Computed values

Calculations on the reaction O-H* + SnMe4 → O-SnMe3* + CH4 (first ligand exchange) on a-InGaZnO4 at a surface coverage of 6.9 OH/nm² (slab area 1.16 nm² per cell) with r²SCAN+rVV10 (remark: one patch of a glass that a learned potential made) yield a calculated E_gap (thin slab, incl. surface states, before reaction) of 1.87 eV, a calculated thin-slab band gap including surface states at the transition state of 1.86 eV and a calculated band gap of the thin slab after the reaction step (surface states included, any gas-phase product removed) of 1.86 eV.
With r²SCAN, we obtain for Ti in solid solution in hexagonal TaSi2 [P6222] (rich limits from the elemental reference phases or the onset of spontaneous vacancy formation, neglecting secondary compound phases) (remark: not checked against measurements) an activation energy for interstitial diffusion at equilibrium under Ta-rich conditions, referenced to the most stable site of 5.53 eV and an activation energy for interstitial diffusion at equilibrium under Si-rich conditions, referenced to the most stable site of 6.91 eV.
With r²SCAN, we obtain for Ba on Si's site in alpha-quartz SiO2 [P3221] (remark: this charge state isn't settled) a Q_Bader(Ba), q = +2 of 1.68 e, a Q_Bader(Ba), q = +1 of 1.64 e and a Q_Bader(Ba), q = -2 of 1.61 e.
Calculations on gaseous TMDSO (name: 1,1,3,3-tetramethyldisiloxane) with ωB97M-V//ωB97X-D3(BJ) yield a C(2p) character of the hole left by vertical ionisation of 37 %, an O(2p) character of the hole left by vertical ionisation of 34 %, a H(1s) character of the hole left by vertical ionisation of 17 %, a Si(3p) character of the hole left by vertical ionisation of 5 % and a r.m.s. radius of the orbital that loses an electron on vertical ionisation of 2.3 angstrom.
With r²SCAN+rVV10, we obtain for an m-Hf0.5Zr0.5O2 (110) slab in vacuum (P21/c, 8 cation layers) (layer-by-layer Hf/Zr alternation, 2 O per surface exchanged for F (2 F per O) in a 38 Å² cell) (remark: not checked against measurements) a mean bond length in cation plane 7 from the higher-E_vac surface of 2.126 angstrom and a mean bond length in cation plane 8 from the higher-E_vac surface of 2.050 angstrom.
Calculations on Ti(CH3C(CH3)O)* on N/Ti-terminated TiN(100) with r²SCAN+rVV10//rev-vdW-DF2 (remark: the same calculation in rev-vdW-DF2 missed its lab check) yield a formation energy w.r.t. Ti(s) + CH4(g) + H2O(g) + H2(g) of 2.65 eV.
Calculations on Ta-site Cu (Cu_{Ta}) in B-Ta2O5 with DD-RSH-CAM (remark: a further charge may be stable; this method missed its lab check) yield a lower limit of the stable charge states of -3 e.
With optB86b-vdW, we obtain for a parallel vdW bilayer with the lower MoS2 layer on AbA sites and the upper WS2 layer on CaC sites (stacking order: bottom → top, anions: uppercase, in-plane lattices: strained to match) (remark: not checked against measurements) a valence band maximum with respect to the top-surface vacuum level of -5.554 eV and a conduction-band minimum (CBM) measured from the upper-surface vacuum level of -4.282 eV.
With rev-vdW-DF2, we obtain for the reaction Mo(N(CH3)2)4(g) + 2 SiH(CH3)3(g) → Mo(s) + 2 Si(CH3)3(N(CH3)2)(g) + 2 HN(CH3)2(g) (remark: this method missed its lab check, putting depositions too far uphill) a ΔEel for the reaction of -2.36 eV, a ΔG_rxn (200 °C, each gas at 1 bar) of -2.94 eV, a ΔG_rxn (300 °C, each gas at 1 bar) of -3.09 eV and a ΔG_rxn (400 °C, each gas at 1 bar) of -3.25 eV.
Calculations on a B atom (in BClH2N; bonded to N and Cl, and to N of the surface) of the adsorbed product of the step N-BCl2* + NH3 → N-BCl(NH2)* + HCl (earlier: BCl3 binds at N-H and loses Cl as HCl) on β-Si3N4(0001) with 6.0 NH2 and 6.0 NH per nm² (coverage 0.67 per nm²) with HSE06 ΔSCF on r²SCAN+rVV10 geometries (remark: not checked against measurements; the product may have lower forms) yield a B 1s binding energy shift relative to B bonded to 3 Cl in gas-phase BCl3 of -4.87 eV.
With optB88-vdW//rev-vdW-DF2, we obtain for the reaction Al(acac)(CH3)* → Al(acac)* + CH3* on Ru(0001) (acac: acetylacetonate) (remark: this method puts whole depositions too far uphill) an energy of reaction with all species adsorbed separately of 0.33 eV.
Calculations on the step NbBr2* + H* → NbBr* + HBr* on NbSi2(10-12) with Si termination with harmonic transition-state theory on optB88-vdW//rev-vdW-DF2 (remark: the same calculation in rev-vdW-DF2 missed its lab check on barriers) yield a base-10 logarithm of the per-site reverse rate constant in s⁻¹ at 300 °C and unit coverages of 12.1.
With r²SCAN+rVV10, we obtain for the reaction O-H* + O-HfCl3* → (O)2HfCl2* + HCl (later ligand exchange; following O-H* + HfCl4 → O-HfCl3* + HCl; the grafted Hf is bonded to two O and one OH of the surface) on hydroxylated monoclinic ZrO2(-111) with 4.5 bridging OH/nm² (periodic surface cell, 1.33 nm²) (remark: this method missed its lab check on barriers; the saddle may be that of another motion) an energy barrier of 1.63 eV, an energy barrier of the reverse surface reaction, from adsorbed products of 0.09 eV and an overall reaction barrier, maximum energy rise from any state to a subsequent state, including product desorption of 2.21 eV.
Calculations on the Fe-H pair (Fe_{Ga}–H_{i}) in monoclinic Ga2O3 (charge +1, spin 5/2, on the Ga site with 6 O at a mean 2.00 Å, about Cs symmetry, nucleus: Ga with 4 O at 1.83 to 1.85 Å, 3.31 Å from the atom with the most spin, mean of 2 alike) with HSE06 (remark: the isotropic part lacks core polarization) yield a gallium-69 hyperfine parameter along the principal axis of weakest coupling of 4.72 MHz, a gallium-69 hyperfine parameter along the principal axis of second-strongest coupling of 5.25 MHz and a gallium-69 hyperfine parameter along the principal axis of strongest coupling of 7.53 MHz.
Calculations on the reaction O-H* + HfI4 → O-HfI3* + HI (first ligand exchange) on hydroxylated monoclinic HfO2(-111), with 2.3 terminal OH and 2.3 bridging OH per nm² (1.31 nm² cell) with HSE06-D3(BJ)//r²SCAN+rVV10 (remark: not checked against measurements) yield a reaction energy after desorption of the gaseous product, relative to the separated reactants of -1.94 eV, a reaction energy from separated reactants to separated products, best site found of -2.58 eV, an energy of the adsorbed products relative to the separated reactants, before desorption of -2.79 eV and a desorption energy E_des (gaseous product) of 0.86 eV.
Calculations on Al-site Ga (Ga_{Al}) in α-Al2O3 [R-3c] (net magnetization 0 μB (q = 0), 1 μB (q = -1)) with r²SCAN + one-dimensional multiphonon theory with HSE06 coupling (remark: one charge is never the lowest (negative U); from an extrapolated curve; such values missed their lab check badly, and real capture can be far faster) yield a direct NMP electron capture cross section, 300 K, charge state 0 of 4.4e-18 cm².
Calculations on Si on In's site next to a vacancy of O in bixbyite In2O3 [Ia-3] (charge +3, on the In site with 6 O at 2.13 to 2.23 Å, atom: In with 5 O at 2.10 to 2.25 Å, 2.3 Å from the defect) with HSE06 ΔSCF on r²SCAN geometries (remark: such values missed their lab check, which had only other elements) yield an In 3d binding energy shift with respect to the corresponding site in the pristine bulk of 1.63 eV and an In 3d XPS chemical shift vs. the mean of all indium sites in the defect-free crystal of 1.59 eV.
Calculations on gaseous AlMe(NHMe) (name: methyl(methylamido)aluminium) with binary-encounter-Bethe (BEB) theory on Hartree-Fock orbitals with an ωB97M-V threshold (remark: not checked against measurements) yield a kiz (Maxwellian, Te = 2 eV) of 8.6e-16 m³/s, a kiz (Maxwellian, Te = 3 eV) of 4.5e-15 m³/s, a kiz (Maxwellian, Te = 5 eV) of 2.2e-14 m³/s and a kiz (Maxwellian, Te = 10 eV) of 9.3e-14 m³/s.
With rev-vdW-DF2, we obtain for the reaction AlH2Cl* → AlHCl* + H* on Ir(111) (remark: this method missed its lab check; a bond is so stretched that an adsorbate may be little more than its pieces) an energy barrier for the surface reaction from the adsorbed initial state of 0.14 eV.
Calculations on a free-standing (111) slab, 0.23 nm thick, of tetragonal TiAl [P4/mmm] (1 monolayer, T = 300 K, current in the [11-2] direction, Miller indices based on the 4-atom cell) with RPBE on rescaled r²SCAN geometries (remark: not checked against measurements) yield a G_ball/W of 2.08 G₀/nm, a specific ballistic conductance Gb/A of 0.689 ×10¹⁵ S/m², a Sharvin conductance per unit area relative to the bulk value of 0.863, a relative conductivity σ/σ_bulk (constant-τ approximation, same τ for both) of 1.02 and a relative contribution of the majority spin channel to the total ballistic conductance of 54 %.
Calculations on an isolated pair of neutral Pd and Ta atoms (lowest electronic state found, spin-unrestricted) with scalar-relativistic Hartree-Fock (remark: unlike r2SCAN's) yield a Nα − Nβ at R = 0.8 Å of 5, a Nα − Nβ at R = 1.1 Å of 5, a Nα − Nβ at R = 1.2 Å of 1 and a Nα − Nβ at R = 1.8 Å of 1.
With PBE0-D3(BJ)//ωB97X-D3(BJ), we obtain for dissociative electron attachment to gas-phase SiHFBrI yielding SiFBrI⁻ + H (remark: not checked against measurements) a thermochemical onset at 0 K of 0.66 eV.
Calculations on the reaction EtOH → OEt* + H* (by O-H scission; EtOH = ethanol) on a-MoO3 surface (4.1 OH nm⁻²) representing the native oxide of molybdenum (1.46 nm² supercell, gas pressure 10 Pa) with transition-state theory on r²SCAN+rVV10 (remark: this method missed its lab check on sticking probabilities; a lower path may exist; one patch of a glass that a learned potential made; the product can fall back, so it assumes a further step that takes 1 s; with estimated vibrations) yield a log10 of the net rate per site in s⁻¹ at 150 °C, ignoring competing reactions of -4.5, a log10 of the net rate per site in s⁻¹ at 250 °C, ignoring competing reactions of -5.9, a log10 of the net rate per site in s⁻¹ at 350 °C, ignoring competing reactions of -7.2 and a log10 of the net rate per site in s⁻¹ at 450 °C, ignoring competing reactions of -8.0.
Calculations on the P-Si pair (P_{Ge}–Si_{Ge}) in diamond-cubic Ge (at the measured lattice, charge +1, atom: P with 1 Si at 2.35 Å and 3 Ge at 2.43 Å, part of the defect) with HSE06 ΔSCF on r²SCAN geometries (remark: such values missed their lab check, which had only other elements; one k-point can split like atoms by about 0.3 eV) yield a P 2p core-level shift with respect to P_Ge in the +1 charge state of 0.06 eV.
Calculations on polar orthorhombic (Pca21) HfO2 with Fe on 12.5% of the cation sites and compensating vacancies on 3.12% of the O sites (fully relaxed (zero stress), one Hf28Fe4O62 SQS realization, single ferroelectric domain, Voigt axes 1 ∥ long lattice vector and 3 ∥ P counted from fluorite) with PBEsol (remark: not checked against measurements; the gap is narrow, which makes responses unsure) yield an elastic stiffness coefficient c11 (Voigt notation) of 304 GPa, an elastic stiffness coefficient c22 (Voigt notation) of 347 GPa, an elastic stiffness coefficient c33 (Voigt notation) of 351 GPa, an elastic stiffness coefficient c23 (Voigt notation) of 118 GPa, an elastic stiffness coefficient c13 (Voigt notation) of 89 GPa and an elastic stiffness coefficient c12 (Voigt notation) of 117 GPa.
Calculations on the formation of SiH3(OH) and SiF(OH)(OSiH3)(NHSiH3) from HF and Si(OH)(OSiH3)2(NHSiH3) in aqueous solution (purely implicit solvation in pure water, undissociated molecules at 1 M) with DLPNO-CCSD(T)/CBS//B3LYP-D4 plus ωB97M-V/SMD solvation (remark: checked against only a few measurements; the continuum hydrates HF too weakly) yield a change in Gibbs energy on reaction at 25 °C of -28.7 kJ/mol.
Calculations on the Σ31 (7-32)[11-2] symmetric tilt grain boundary in bcc Nb with PBEsol (remark: the same calculation in r2SCAN missed its lab check) yield a grain-boundary energy, γGB of 1.125 J m⁻².
With harmonic transition-state theory on RPBE//rev-vdW-DF2, we obtain for the reaction RuCp2* + H* → Ru(Cp)* + CpH* on Ru/Si-terminated CsCl-type RuSi(110) (remark: the path may rise further; only an estimate, as no saddle converged) a log10 of the site-normalized forward rate constant in s⁻¹ at unit coverages, 200 °C of 11.3, a log10 of the site-normalized forward rate constant in s⁻¹ at unit coverages, 300 °C of 11.4, a log10 of the site-normalized forward rate constant in s⁻¹ at unit coverages, 400 °C of 11.5 and a base-10 logarithm of the per-site reverse rate constant in s⁻¹ at 300 °C and unit coverages of 9.9.
With B2GP-PLYP-D3(BJ)//ωB97X-D3(BJ), we obtain for the gas-phase dissociative electron attachment e⁻ + SiH → Si + H⁻ (remark: not checked against measurements) a thermochemical onset at 0 K of 2.48 eV.
Calculations on gas-phase fragmentation of the Ti(SiH3)Cl3⁻ anion to TiCl3⁻ and neutral SiH3 with ωB97M-V//ωB97X-D3(BJ) (remark: not checked against measurements; unsure, as CCSD(T) disagrees) yield a dissociation energy D_0 of 2.24 eV.
Calculations on the etch step (*Si)2(*SiH)GeF + HF(g) → (*Si)(*SiH)GeF2 + *SiH (HF breaking the Ge-Si back bond; Ge in place of the reacting Si atom) on Si(100)-(2×1), with one H on each dimer atom (1.18 nm² cell) with r²SCAN+rVV10 yield a difference in zero-point energy between the transition state and the adsorbed state (TS minus adsorbed) of -0.15 eV, a change in zero-point energy from the separated reactants to the transition state of -0.07 eV, a zero-point energy change upon adsorption prior to reaction of 0.08 eV and a ZPE correction to the reaction energy (separated reactants → product) of 0.01 eV.
With ωB97M-V/C-PCM//B3LYP-D4, we obtain for the formation of SiF3(ONH2) and SiH3(OH) from SiF3(OSiH3) and NH2OH in aqueous solution (purely implicit solvation in pure water, undissociated molecules at 1 M) (remark: checked against only a few measurements) a change in Gibbs energy on reaction at 25 °C of 22.7 kJ/mol.